Computed values

formula & space group & case & theory & remark & result \\
\hline
silicon & Fd$\bar{3}$m, #227 & magnesium replacing silicon at the Frank partial dislocation bordering an inserted extra plane, Burgers vector 1/3⟨111⟩, line along ⟨110⟩, fault plane (111), core structure: 5/7 ring, with every atom fourfold, one defect per 15.4 Å of line & DFT-r2SCAN & this method missed its lab check & binding energy to the dislocation (positive if they attract, Fermi level 0.16 eV above the valence band) 2.67 eV; binding energy to the dislocation (positive if they attract, Fermi level 0.42 eV above the valence band) 2.52 eV \\
AlN(0001) (0.75 ML OH + 0.25 ML H$_2$O, occupying all Al top sites) & - & etch step *Al + *OH + HF(g) → *Al-F + H2O(g) (HF turning OH into H2O), in-plane supercell area: 1.00 nm2 & transition-state theory on RPBE//r2SCAN+rVV10 & not checked against measurements; other bonds change too; the polar slab has an unscreened field; the surface is metastable, as it has a lower form & log10 of the rate constant of crossing the barrier in s⁻¹ (from the adsorbed state, 25 °C) -0.3; log10 of the rate constant of crossing the barrier in s⁻¹ (from the adsorbed state, 250 °C) 5.0; log10 of the rate constant of crossing the barrier in s⁻¹ (from the adsorbed state, 600 °C) 7.9 \\
the gas-phase dissociation ZrOF → ZrO + F & - & - & ωB97M-V//ωB97X-D3(BJ) & not checked against measurements; a ground state's spin is unsure; spin-contaminated & bond dissociation energy at 0 K 6.28 eV \\
layered hexagonal (held flat) Al0.67Sc0.33N with Hf on 12.5% of the cation sites and compensating vacancies on 4.17% of the cation sites & - & stress-free, one quasi-random Al24Sc16Hf6N48 cell & DFT-r2SCAN & not checked against measurements & lattice constant a 3.496 Å; lattice constant c 4.376 Å \\
short-circuited SrRuO$_3$/BaTiO$_3$/SrRuO$_3$ (001) capacitor with a tetragonal P4mm film and SrO-terminated electrodes & - & 17 cation planes thick, ending in TiO2, cubic perovskite SrRuO3 strained to fit the film, abrupt single-domain model, with Al in place of all the outermost cations at its top interface, polarized toward the top interface, reached by spontaneous reversal from the opposite polarity & PBEsol with a finer k-mesh on r2SCAN+rVV10 geometries & the same calculation in HSE06 missed its lab check; sensitive to spin & electron barrier (interface that the polarization points away from) 1.03 eV; electron barrier (interface that the polarization points toward) 0.98 eV; hole barrier (interface that the polarization points away from) 0.79 eV; hole barrier (interface that the polarization points toward) 0.84 eV \\
antiparallel bilayer of Bi2Se3 on InSe with its upper layer shifted 5/6 of the cell's long diagonal from AbbA AcBaC stacking & - & sites lettered from the bottom, anions in capitals, strained to a common lattice, AbbA BaCbA is at 1/3 & r2SCAN+rVV10 & not checked against measurements & energy relative to AbbA BaCbA stacking 57.21 meV per unit cell; interlayer spacing between the facing atomic planes 3.455 Å; electrostatic potential step (vacuum above minus below) -22.1 mV \\
diamond-structure Si (Fd-3m) in which Te replaces 0.781% of the atoms (N_Te = 3.9×10²⁰ cm⁻³) & - & non-SOC calculation, ordered array of neutral impurities, host at its undoped r2SCAN lattice constants & HSE06 on r2SCAN geometries & not checked against measurements & Fermi level above the conduction band edge (undoped host with as many electrons in jellium) 0.246 eV \\
amorphous SiO2 with 4.1 OH per nm² & - & band of the C-H stretch of CH2 bonded to C and N (the lower in wavenumber of 2 such; one mode per cell) at the reacting site before the step O-H* + O-Hf(NEtMe)3* → (O)2Hf(NEtMe)2* + HNEtMe (earlier: Hf(NEtMe)4 binds at O-H and loses NEtMe as HNEtMe), 1.5 nm² cell & DFT-PBEsol & such values missed their lab check in r2SCAN+rVV10; one small patch, and a learned potential made the glass & harmonic wavenumber 2861 cm-1 \\
substitutional P on the Ti site in amorphous TiN & - & mean across local environments, one per site & RPBE on r2SCAN geometries & not checked against measurements; a learned potential made the glass; some hops differ from the host atom's; only 2 sites gave a value; sites were chosen for an easy hop of the host's atom & binding energy to a neighbouring Ti vacancy (positive if they attract) 0.51 eV; activation energy of the vacancy hop relative to Ti's own (barrier difference less binding) -0.22 eV \\
gas-phase reaction SiH4 → SiH3 + H & - & - & ωB97M(2)//PBE0-D3(BJ) & - & bond dissociation enthalpy at 298 K 386.2 kJ/mol \\
Hf$_{0.5}$Zr$_{0.5}$O$_2$:Ti (Pca2₁, Ti on 12.5% of cation sites) & - & fully relaxed Hf$_{14}$Zr$_{14}$Ti$_4$O$_{64}$ supercell, one special quasi-random structure & DFT-r2SCAN & not checked against measurements; uncertain, as one strain is very soft & Hill bulk modulus 155 GPa; Hill shear modulus 98 GPa \\
In-Ga-Zn oxide (amorphous, 1:1:2 metal atomic ratio) & - & O atom (bonded to 1 Ga and 2 Zn; 3.43 Å from the defect) at an O vacancy holding one H (charge -1; as H on metal; the missing O was bonded to 2 In and 2 Zn; nearest metals In at 1.7 Å, Zn at 1.9 Å, Zn at 2.0 Å, Zn at 2.6 Å and Zn at 3.3 Å) & LAK on r2SCAN geometries & such values missed their lab check; a learned potential made the glass; it may ionize in a larger cell; metals trap two of the electrons, and in HSE06 such forms are almost never as stable as charge +1; includes a lasting rearrangement of the glass & quadrupole coupling C_Q of ¹⁷O 3.92 MHz \\
Sb⁻ + H channel of DEA to gaseous SbH & - & - & B2GP-PLYP-D3(BJ)//ωB97X-D3(BJ) & not checked against measurements & thermochemical threshold energy at 0 K 1.44 eV \\
CaF2-type platinum dialuminide & - & relaxed using the r2SCAN functional & PBEsol + Boltzmann transport with a constant mean free path & the same calculation in r2SCAN missed its lab check & apparent carrier density from the size of the mean Hall coefficient at 295 K 12.2 ×10²² cm⁻³; Hall mobility at 295 K per nm of mean free path 0.624 cm²/(V s) \\
isolated neutral Xe–Os atom pair & - & ΔE = E$_{pair}$ − ΣE_atom, lowest electronic state identified & scalar-relativistic MP2 & not checked against measurements; lacks spin-orbit coupling, which matters here & interaction energy (1.2 Å apart) 141.8 eV; interaction energy (1.3 Å apart) 93.23 eV; interaction energy (1.4 Å apart) 61.07 eV; interaction energy (1.5 Å apart) 40.18 eV; interaction energy (1.6 Å apart) 26.53 eV; interaction energy (1.8 Å apart) 11.48 eV \\
bixbyite indium oxide & Ia$\bar{3}$, #206 & S$_\text{O}$, charge +1, spin 1/2, about C1 symmetry, nucleus: In with 6 O at 2.12 to 2.25 Å, 3.57 Å from the atom with the most spin & r2SCAN on HSE06 geometries & this charge is never the stable one; the isotropic part lacks core polarization & isotropic ¹¹⁵In hyperfine coupling a -51.8 MHz; axial ¹¹⁵In hyperfine coupling b (A∥ = a + 2b) -1.50 MHz \\
gaseous Ni(C2Me2)(CO)2 & - & name: (2-butyne)dicarbonylnickel & PBE0-D3(BJ)//ωB97X-D3(BJ) & not checked against measurements; more diffuse functions might bind the anion more; the ion is at best metastable & adiabatic electron affinity 0.15 eV; anion vertical detachment energy 0.27 eV \\
ZnMe2 adsorbed on amorphous HfO2 with 6.7 OH per nm² & - & coverage 0.84 per nm², intact & r2SCAN+rVV10 & one small patch, and a learned potential made the glass & deformation energy of the surface 0.07 eV; deformation energy of the adsorbate 0.10 eV; interaction energy of the deformed adsorbate and surface -0.99 eV; nonlocal dispersion term of the adsorption energy -0.35 eV \\
reaction Ti(N(CH3)2)CpN* → TiCpN* + N(CH3)2* on N/Ti-terminated TiN(100) & - & - & rev-vdW-DF2 & this method missed its lab check & activation barrier from the adsorbed reactant 1.75 eV \\
In-Ga-Zn oxide (amorphous, 4:2:3 metal atomic ratio) & - & In atom (neighbours O at 2.14, 2.15, 2.18 and 2.21 Å; nearest metal In at 3.09 Å; 1.96 Å from the defect) with the most spin in its sphere at an O vacancy (charge +1; the missing O was bonded to 2 In and 1 Zn; nearest metals In at 2.0 Å, Zn at 2.1 Å, In at 2.2 Å, Ga at 3.5 Å and In at 3.5 Å) & HSE06 on r2SCAN geometries & not checked against measurements; a learned potential made the glass; it may ionize in a larger cell; this method's Ga and In couplings were 30 to 70% too small in two measured radicals; the isotropic part lacks core polarization; this form is never the stable one in HSE06 & isotropic ¹¹⁵In hyperfine coupling 3514 MHz; principal ¹¹⁵In hyperfine value (smallest in size) 3455 MHz; principal ¹¹⁵In hyperfine value (middle in size) 3460 MHz; principal ¹¹⁵In hyperfine value (largest in size) 3627 MHz \\
gaseous ZrH2Cl & - & name: chlorodihydridozirconium & ωB97M-V//ωB97X-D3(BJ) & a ground state's spin is unsure & Zr 4d share of the extra electron's orbital in the relaxed anion 98 %; root-mean-square radius of the extra electron's orbital in the relaxed anion 1.5 Å \\
HfO$_2$ in the tetragonal P42/nmc structure with Er replacing 6.25% of the cations, charge-balanced by vacancies on 1.56% of the O sites & - & fully relaxed Hf$_{30}$Er$_2$O$_{63}$ supercell, one special quasi-random structure & r2SCAN+rVV10 & - & mean Born effective charge of Er 3.96 e; mean Born effective charge of Hf 5.25 e; mean Born effective charge of O -2.63 e \\
reaction Rh(Cp)* → Rh* + (Cp)* on Al/Rh-terminated RhAl(110) & - & - & rev-vdW-DF2 & a much lower path may exist; DFT didn't follow the whole path & Rh-C distance in the transition state (breaking bond) 3.18 Å; magnitude of the transition state's imaginary frequency (rigid slab) 57 cm-1; net Bader charge on the adsorbate in the transition state -1.24 e; zero-point correction to the forward barrier -0.07 eV \\
Rh & Fm-3m & (7 -1 1) surface, unreconstructed, vicinal to (100) & LDA on rescaled PBEsol geometries & not checked against measurements & work function 5.3 eV \\